DFT results

Q: What does rVV10 give for AuSeO$_{3}$ in P-1?
A: The formation energy is -0.42 eV per atom.

Task: estimate the PET-OMat-S (machine-learned potential) result for Ti$_{4}$CSb$_{2}$P in P-3m1.
Answer: formation energy -0.75 eV per atom

Task: estimate the RPA@r2SCAN result for CsLi2F3 in I4/mmm.
Answer: formation energy -3.00 eV per atom

Task: estimate the DFT-LDA result for ZrMoSe$_{2}$Te$_{2}$ in P3m1.
Answer: formation energy -0.67 eV per atom

Q: What does PET-OMAD-S (machine-learned potential) give for PdAl$_{4}$Si in R-3m?
A: The formation energy is -0.33 eV per atom.

Q: What does r2SCAN+SOC give for WMo$_{3}$C$_{4}$ in Pmm2?
A: The formation energy is -0.21 eV per atom.

Task: estimate the r2SCAN meta-GGA result for VCoSi in P6$_{3}$mc.
Answer: formation energy -0.47 eV per atom

Task: estimate the DFT-LDA result for half-Heusler HfCoBi.
Answer: formation energy -0.50 eV per atom

Task: estimate the DFT (PBEsol) result for TlSe-type InGaSe$_{2}$.
Answer: formation energy -0.50 eV per atom

Q: What does r2SCAN meta-GGA give for Sn$_{2}$GeSiO$_{8}$ in C2/m?
A: The formation energy is -2.05 eV per atom.

Q: What does DFT (PBEsol) give for CdHg6Te7 in R3m?
A: The formation energy is -0.18 eV per atom.

Q: What does HSE06 hybrid DFT give for Pt$_{2}$PdGe in Fmmm?
A: The formation energy is -0.51 eV per atom.

Task: estimate the DFT (PBEsol) result for TiV$_{3}$Rh$_{2}$Pt$_{2}$ in Fmmm.
Answer: formation energy -0.58 eV per atom

Q: What does r2SCAN meta-GGA give for Sr$_{2}$Zn$_{2}$GeSn in P-6m2?
A: The formation energy is -0.61 eV per atom.

Task: estimate the rSCAN result for NaAlS$_{2}$ in C2 (remark: doubtful: it includes the strain energy of another functional's geometry).
Answer: formation energy -1.38 eV per atom

Q: What does DFT-LDA give for AgIn$_{2}$ in R-3m (remark: doubtful: it includes the strain energy of another functional's geometry)?
A: The formation energy is 0.08 eV per atom.